r²SCAN+rVV10 predicts that the (11-1) face of AgBS2 (C2/c) (terminated by S over Ag) has a change in distance of the outermost S atoms from the slab midplane on relaxation of -0.02 Å.
r2SCAN gives the (010) face of Sr6Ge5N2 (Pmmn) (terminated by Ge over Sr, Sr, Ge and N) a change in distance of the outermost Ge atoms from the slab midplane on relaxation of -0.27 Å.
r2SCAN predicts that the (110) surface of B2 RuAl (Pm-3m) (ending in RuAl over RuAl) has a change in distance of the outermost Ru atoms from the slab midplane on relaxation of -0.01 Å and a change in distance of the outermost Al atoms from the slab midplane on relaxation of -0.04 Å.
r²SCAN+rVV10 predicts that the (121) surface of Ba2SrSnO (Imma) (ending in BaSr over Ba2Sn2O2) has a change in distance of the outermost Sr atoms from the slab midplane on relaxation of -0.36 Å and a change in distance of the outermost Ba atoms from the slab midplane on relaxation of -0.22 Å.
r²SCAN+rVV10 predicts that the (001) surface of CrO2F2 (P21/c) (ending in F over O) has a change in distance of the outermost F atoms from the slab midplane on relaxation of 0.21 Å.
r²SCAN+rVV10 predicts that the (10-11) face of SrCa2P2 (P-3m1) (terminated by Ca over P) has a change in distance of the outermost Ca atoms from the slab midplane on relaxation of -0.06 Å.
r2SCAN gives the (10-12) face of Zr3C2N (P-3m1) (terminated by Zr3C2N over Zr3C2N) a change in distance of the outermost C atoms from the slab midplane on relaxation of -0.02 Å, a change in distance of the outermost Zr atoms from the slab midplane on relaxation of -0.11 Å and a change in distance of the outermost N atoms from the slab midplane on relaxation of -0.07 Å.
r2SCAN predicts that the (10-11) face of CsMgH3 (R-3m) (terminated by a half layer of CsH over Cs) has a change in distance of the outermost Cs atoms from the slab midplane on relaxation of -0.06 Å and a change in distance of the outermost H atoms from the slab midplane on relaxation of -0.29 Å.
r2SCAN gives the (101) face of Sc4SiSe3 (I4/mmm) (terminated by a half layer of ScSe over ScSe and ScSi) a change in distance of the outermost Sc atoms from the slab midplane on relaxation of -0.31 Å and a change in distance of the outermost Se atoms from the slab midplane on relaxation of 0.13 Å.
r2SCAN gives the (11-20) face of calcium chloride hydroxide (P6_3mc) (terminated by CaOHCl over CaOHCl) a change in distance of the outermost Ca atoms from the slab midplane on relaxation of -0.17 Å, a change in distance of the outermost Cl atoms from the slab midplane on relaxation of 0.26 Å, a change in distance of the outermost O atoms from the slab midplane on relaxation of -0.20 Å and a change in distance of the outermost H atoms from the slab midplane on relaxation of 0.07 Å.
r2SCAN gives the (100) face of RhZn13 (C2/m) (terminated by Zn over 2 Zn) a change in distance of the outermost Zn atoms from the slab midplane on relaxation of -0.26 Å.
r2SCAN gives the (100) face of Sc3P2 (Pnma) (terminated by Sc over P and Sc) a change in distance of the outermost Sc atoms from the slab midplane on relaxation of -0.10 Å.
r2SCAN gives the (110) face of alpha-Sr2GeN2 (terminated by Ge over Sr) a change in distance of the outermost Ge atoms from the slab midplane on relaxation of 0.02 Å.
r²SCAN+rVV10 predicts that the (011) face of K2CdSb(SH)S3 (P-1) (terminated by K over SH and S) has a change in distance of the outermost K atoms from the slab midplane on relaxation of -0.24 Å.
r2SCAN gives the (310) face of dysprosium oxysulfate (C2/c) (terminated by O over 4 O) a change in distance of the outermost O atoms from the slab midplane on relaxation of -0.05 Å.
r²SCAN+U gives the (112) face of ZrVO4 (I4_1/a) (terminated by O over 2 O) a change in distance of the outermost O atoms from the slab midplane on relaxation of -0.04 Å.
r2SCAN gives the (001) face of VIrSi (Pnma) (terminated by V over Si) a change in distance of the outermost V atoms from the slab midplane on relaxation of -0.21 Å.
r2SCAN gives the (100) surface of Ca3Ge2P4 (P21/c) (ending in Ca (out of CaGe) over half a plane of P, Ge, 2 Ca, Ge (out of CaGe) and P) a change in distance of the outermost Ca atoms from the slab midplane on relaxation of -0.54 Å.
r2SCAN predicts that the (001) face of perovskite calcium hafnium sulfide (terminated by 2 S over S) has a change in distance of the outermost S atoms from the slab midplane on relaxation of -0.03 Å.
r²SCAN+rVV10 gives the (100) surface of Ba4Si3Br2 (P21/c) (ending in Br over Br) a change in distance of the outermost Br atoms from the slab midplane on relaxation of -0.43 Å.
r2SCAN predicts that the (001) surface of Sc6AsS4 (Cmcm) (ending in half a plane of ScAs over Sc) has a change in distance of the outermost Sc atoms from the slab midplane on relaxation of -0.03 Å and a change in distance of the outermost As atoms from the slab midplane on relaxation of -0.40 Å.
r2SCAN predicts that the (0001) face of yttrium orthoscandate (R-3) (terminated by Sc over 3 O) has a change in distance of the outermost Sc atoms from the slab midplane on relaxation of -0.42 Å.
r2SCAN predicts that the (10-10) face of GdCd2 (P6/mmm) (terminated by Cd over Gd) has a change in distance of the outermost Cd atoms from the slab midplane on relaxation of 0.04 Å.
r²SCAN+U predicts that the (001) face of iron orthoniobate (C2/m) (terminated by O over O and FeO) has a change in distance of the outermost O atoms from the slab midplane on relaxation of 0.02 Å.